Computed values

* In-Ga-O in the amorphous phase (In:Ga at. ratio 1:1), O atom (bonded to 2 In and 1 Ga; 3.83 Å from the defect) at an O vacancy holding one H (charge +1; as H on metal; the missing O was bonded to 1 In and 2 Ga; nearest metals Ga at 1.9 Å, In at 2.3 Å, Ga at 2.8 Å, In at 3.5 Å and In at 3.6 Å): r²SCAN (remark: such values missed their lab check; a learned potential made the glass) electric quadrupole coupling constant C_Q of the O-17 nucleus 4.87 MHz, quadrupolar asymmetry parameter η_Q 0.39
* Ga2O3 (amorphous), O atom (bonded to 3 Ga; 1.94 Å from the defect) at an O vacancy (charge +2; the missing O was bonded to 3 Ga; nearest metals Ga at 1.9 Å, Ga at 2.1 Å, Ga at 2.4 Å, Ga at 3.5 Å and Ga at 3.5 Å): LAK on r2SCAN geometries (remark: such values missed their lab check; a learned potential made the glass) electric quadrupole coupling constant C_Q of the O-17 nucleus 5.53 MHz